With HSE06, we obtain for Ra2CaCu2HgO6 (P4/mmm) a theoretical least direct gap of 2.49 eV and a theoretical band gap with spin-orbit coupling of 1.63 eV. With r²SCAN, we obtain for MgGaAlS4 (I-4) an electrons per atom (filled shells, Ga 4s) of 0.9, a band centre from the valence band top (filled shells, Ga 4s) of -7.10 eV, an electrons per atom (filled shells, Ga 4p) of 1.7, an electrons per atom (filled shells, Al 3p) of 1.6, an electrons per atom (filled shells, S 3p) of 4.9 and a band centre from the valence band top (filled shells, S 3p) of -1.78 eV. Calculations on Ca2Ga2Ge (C2/m) with r²SCAN yield a nearest neighbours (Ga–Ga) of 2.60 Å, a nearest neighbours (Ga–Ge) of 2.60 Å, a nearest neighbours (Ca–Ga) of 3.09 Å and a nearest neighbours (Ca–Ge) of 3.11 Å. Calculations on Fe2Ba2As2N (C2/m, no. 12) with r²SCAN yield a Curie Weiss temperature of -1470 K. Calculations on UCdBa2O6 (Fm-3m, no. 225) with r²SCAN yield a field gradient Vzz (Ba) of 0.00 ×10²¹ V/m², a field gradient Vzz (Cd) of 0.00 ×10²¹ V/m², a field gradient Vzz (U) of 0.00 ×10²¹ V/m², a field gradient Vzz (O) of 1.98 ×10²¹ V/m², a field gradient's asymmetry (O) of 0.00 and a quadrupole coupling size (O) of 1.23 MHz. With r²SCAN, we obtain for Zn3Au2Pt (C2/c, no. 15) a states at the Fermi level of 0.29 per eV per atom. Calculations on C5H8LiNO4 (P2_12_12_1, no. 19) with r2SCAN+rVV10 shifted to the HSE06 gap yield a refractive index at long wavelengths of 1.60, an electronic permittivity of 2.55, a refractive index at 589 nm of 1.61, a birefringence at long wavelengths of 0.062, a birefringence at 589 nm of 0.067 and a Abbe number of 57. With r2SCAN+rVV10, we obtain for Sr6P2ON (C2/m, no. 12) an interband ε2 (3 eV) of 3.3 and an interband ε2 (5 eV) of 5.4. With r²SCAN, we obtain for Ba2SnGe (P21/m) a mean Bader basin volume (Ba) of 32.2 Å³, a mean Bader basin volume (Sn) of 43.2 Å³ and a mean Bader basin volume (Ge) of 38.6 Å³. Calculations on NpRbI4 (P-1, no. 2) with r2SCAN+rVV10 yield a sizes of spin moments (with spin-orbit coupling, Np) of 3.70 μB and a net spin moment (with spin-orbit coupling) of 3.89 μB per formula unit. With r2SCAN+U, we obtain for TiFe3Bi3BaO12 (R3, no. 146) an electron mass (in the ab plane) of 9.0 m_e. Calculations on TaNbRhAu (P4mm) with r²SCAN yield a states at the Fermi level per eV per atom of its element (Ta 5d) of 0.56, a states at the Fermi level per eV per atom of its element (Nb 4d) of 1.25, a states at the Fermi level per eV per atom of its element (Rh 4d) of 0.38 and a states at the Fermi level per eV per atom of its element (Au 5d) of 0.10. With r²SCAN, we obtain for Cu4CaSb2 (R-3m, no. 166) a states at Fermi level with spin-orbit coupling of 0.25 per eV per atom. With r²SCAN, we obtain for RbLuS2O8 (P2/c, no. 13) a mean Bader basin volume (Rb) of 26.1 Å³, a mean Bader basin volume (Lu) of 11.4 Å³, a mean Bader basin volume (S) of 3.5 Å³ and a mean Bader basin volume (O) of 15.5 Å³. With r2SCAN+rVV10, we obtain for Na2RbI3 (Immm, no. 71) an electron mass (along c) of 0.32 m_e, an electron mass (along a) of 0.33 m_e and an electron mass (along b) of 0.34 m_e. Calculations on Bi2Ag2La (Cmcm, no. 63) with r2SCAN+rVV10 yield a states at Fermi level with spin-orbit coupling of 0.27 per eV per atom. With r²SCAN, we obtain for Ca6Ge2N (P2_1/c, no. 14) an electrons outside the atoms per formula unit of 0.52. Calculations on Y2TeS (R3m, no. 160) with r2SCAN+rVV10 yield a reflectance (450 nm) of 22 %, a reflectance (550 nm) of 44 %, a reflectance (633 nm) of 51 % and a reflectance (650 nm) of 50 %. With r²SCAN, we obtain for TiCrB4 (Immm) a unscreened plasma energy of free electrons of 3.91 eV, a least unscreened plasma energy over polarisations of 3.66 eV, a lowest plasmon of 23.56 eV, a plasmonic quality −ε1/ε2 at 633 nm of 0.05, a sunlight absorbed by an opaque piece of 43 % and a daylight through a 10 nm film of 24 %. With r²SCAN, we obtain for RuFeZr2 (P4/mmm, no. 123) a states at the Fermi level of 0.36 per eV per atom. Calculations on LaZnBi2 (P4/nmm) with r2SCAN+rVV10 yield a resistivity times mean free path along worst axis of 155 ×10⁻¹⁶ Ω m². With r²SCAN, we obtain for ReThCsN4 (P2_1/m, no. 11) a volume of 21.5 Å³/atom. Calculations on PuNiCsS3 (Cmcm, no. 63) with r2SCAN+rVV10 yield a field gradient Vzz (Cs) of 7.44 ×10²¹ V/m², a field gradient's asymmetry (Cs) of 0.62, a quadrupole coupling size (Cs) of 0.617 MHz, a highest NQR line (Cs) of 0.127 MHz, a field gradient Vzz (Ni) of -11.0 ×10²¹ V/m² and a field gradient's asymmetry (Ni) of 0.30. With r2SCAN+rVV10, we obtain for NaVO2(IO3)2·H2O (P2_1, no. 4) a shear modulus of 19.4 GPa, a Young's modulus of 48.8 GPa, a Poisson ratio of 0.26, a density of 4.11 g/cm³, a hydrostatic bulk modulus of 32.3 GPa and a universal anisotropy index of 2.5.